Computed values

trigonal Cu2BiGaO4 [P-3m1] by GGA-PBEsol (remark: without LO-TO splitting) -> highest-frequency Γ mode without LO–TO splitting 690 cm⁻¹